Mg2CdZnSe4 (space group C2/m) by DFT (r2SCAN) → energy of formation -1.00 eV/atom